Computed values

rhombohedral Hf2Ta2C3 (#160), neutral Ta on the Hf site (TaHf) (3-fold site), 28-atom simulation cell, with respect to the elemental phases by r²SCAN+SOC (remark: doubtful: it includes the strain energy of another functional's geometry) → defect formation enthalpy ΔH_f 0.39 eV
monoclinic Ca3Ag8Ga (#8), neutral Ga on the Ca site (GaCa) (next to 12 Ag and 4 Ca), 36-atom simulation cell, with respect to the elemental phases by PET-OMAD-S (machine-learned potential) → defect formation enthalpy ΔH_f 0.78 eV
tetragonal BaAuAl6 (#123), neutral Ba on the Al site (BaAl) (5-fold site), 32-atom simulation cell, with respect to the elemental phases by PET-OMAD-S (machine-learned potential) → defect formation enthalpy ΔH_f 1.19 eV
tetragonal Pt5TlP (#123), neutral Tl on the Pt site (TlPt) (11-fold site), 28-atom simulation cell, with respect to the elemental phases by r²SCAN → defect formation enthalpy ΔH_f 2.50 eV
Fe2Pt3Ni3 (F222), neutral Pt vacancy (next to 4 Fe, 6 Ni and 2 Pt), 32-atom cell, from the pure elements by r²SCAN → defect formation enthalpy ΔH_f 2.15 eV
rhombohedral ordered Sc0.25In0.5Al0.25N (#166), neutral Al on the In site (AlIn), 32-atom simulation cell, with respect to the elemental phases by r²SCAN → defect formation enthalpy ΔH_f -2.32 eV
CrAl (P4/nmm), neutral H interstitial, 32-atom cell, Al-rich by MACE-MPA-0 (machine-learned potential) → defect formation enthalpy ΔH_f 0.24 eV
trigonal ordered InP0.625As0.375 (#156), neutral interstitial In (In_i), 48-atom simulation cell, with respect to the elemental phases by HSE06 (remark: doubtful: it includes the strain energy of another functional's geometry) → defect formation enthalpy ΔH_f 2.97 eV
hexagonal Nb4InSiC2 (#187), neutral interstitial Nb (Nb_i), 32-atom simulation cell, with respect to the elemental phases by SG4 (remark: doubtful: it includes the strain energy of another functional's geometry) → defect formation enthalpy ΔH_f 1.27 eV
In3Ga4AlAs8 (Amm2), neutral In vacancy (site 2 of 3), 32-atom cell, from the pure elements by WC (remark: doubtful: it includes the strain energy of another functional's geometry) → defect formation enthalpy ΔH_f 2.78 eV
IrInO4 (I41md), neutral In vacancy, 24-atom cell, from the pure elements by PBEsol → defect formation enthalpy ΔH_f 5.74 eV
tetragonal Ba2RhIr3Sn4 (#115), neutral Sn vacancy (VSn) (site 3 of 3), 30-atom simulation cell, with respect to the elemental phases by HSE06 (remark: doubtful: it includes the strain energy of another functional's geometry) → defect formation enthalpy ΔH_f 3.30 eV
RhPdCuAl (F-43m), neutral Al-on-Rh antisite, 32-atom cell, from the pure elements by optB86b-vdW (remark: doubtful: it includes the strain energy of another functional's geometry) → defect formation enthalpy ΔH_f 0.98 eV
tetragonal TiTaIr2 (#123), neutral Ir on the Ti site (IrTi), 32-atom simulation cell, with respect to the elemental phases by vdW-DF-cx (remark: doubtful: it includes the strain energy of another functional's geometry) → defect formation enthalpy ΔH_f 0.48 eV
tetragonal TiWCo3Al3 (#115), neutral Co vacancy (VCo) (next to 4 Al, 4 Co and 4 W), 32-atom simulation cell, with respect to the elemental phases by r²SCAN → defect formation enthalpy ΔH_f 2.12 eV
tetragonal La2Ir3CuP4 (#115), neutral La vacancy (VLa), 30-atom simulation cell, with respect to the elemental phases by HSE06 (remark: doubtful: it includes the strain energy of another functional's geometry) → defect formation enthalpy ΔH_f 5.40 eV
monoclinic La5Sn2O12 (#12), neutral Sn vacancy (VSn), 38-atom simulation cell, with respect to the elemental phases by mBEEF (remark: doubtful: it includes the strain energy of another functional's geometry) → defect formation enthalpy ΔH_f 9.99 eV
rhombohedral La2PtAl3 (#166), neutral N in an interstitial position (N_i), 24-atom simulation cell, with respect to the elemental phases by PET-MAD-S 1.6 (machine-learned potential) → defect formation enthalpy ΔH_f -1.14 eV
hexagonal SrPdP (#187), neutral Sr vacancy (VSr), 24-atom simulation cell, with respect to the elemental phases by PET-OMAD-S (machine-learned potential) → defect formation enthalpy ΔH_f 3.70 eV
Au6InSn3 (Cmc21), neutral Sn vacancy (5-fold site), 40-atom cell, from the pure elements by PBEsol → defect formation enthalpy ΔH_f 1.19 eV
hexagonal BaHfAs2 (#194), neutral Ba vacancy (VBa), 32-atom simulation cell, with respect to the elemental phases by BEEF-vdW (remark: doubtful: it includes the strain energy of another functional's geometry) → defect formation enthalpy ΔH_f 3.13 eV
rhombohedral CdCrF6 (#148), neutral Cr on the Cd site (CrCd), 32-atom simulation cell, with respect to the elemental phases by r²SCAN → defect formation enthalpy ΔH_f -3.05 eV
hexagonal La2CuZnSi2 (#187), neutral Si vacancy (VSi) (next to 3 Zn), 24-atom simulation cell, with respect to the elemental phases by r²SCAN → defect formation enthalpy ΔH_f 2.49 eV
tetragonal CrNi6Sb (#123), neutral Ni vacancy (VNi) (next to 4 Cr and 8 Ni), 32-atom simulation cell, with respect to the elemental phases by PET-OMat-S (machine-learned potential) → defect formation enthalpy ΔH_f 2.11 eV
hexagonal BaPd2Cu3 (#191), neutral Cu vacancy (VCu), 36-atom simulation cell, with respect to the elemental phases by r²SCAN+SOC (remark: doubtful: it includes the strain energy of another functional's geometry) → defect formation enthalpy ΔH_f 0.87 eV
tetragonal Ir2ZnGa (#123), neutral Ir on the Zn site (IrZn), 32-atom simulation cell, with respect to the elemental phases by SevenNet-0 (machine-learned potential) → defect formation enthalpy ΔH_f 0.97 eV
monoclinic AsSeCl (#12), neutral As on the Se site (AsSe), 36-atom simulation cell, with respect to the elemental phases by r²SCAN+D3(BJ) (remark: doubtful: it includes the strain energy of another functional's geometry) → defect formation enthalpy ΔH_f 1.12 eV
HfW3N2 (P4mm), neutral W vacancy (site 3 of 3), 24-atom cell, from the pure elements by r²SCAN → defect formation enthalpy ΔH_f 0.09 eV
trigonal Zr8Ga4CN3 (#164), neutral Ga on the Zr site (GaZr) (site 3 of 4), 48-atom simulation cell, with respect to the elemental phases by MS-B86bl (remark: doubtful: it includes the strain energy of another functional's geometry) → defect formation enthalpy ΔH_f 2.89 eV
Au3Ag2In4 (P3m1), neutral In-on-Au antisite (next to 4 Ag and 4 In), 36-atom cell, from the pure elements by PBEsol → defect formation enthalpy ΔH_f 0.39 eV
cubic WCrFeAl (#216), neutral Cr on the Al site (CrAl), 32-atom simulation cell, with respect to the elemental phases by OFR2 (remark: doubtful: it includes the strain energy of another functional's geometry) → defect formation enthalpy ΔH_f 0.36 eV
LaCu2Zn10 (P-1), neutral Cu vacancy, 26-atom cell, from the pure elements by MACE-MPA-0 (machine-learned potential) → defect formation enthalpy ΔH_f 0.82 eV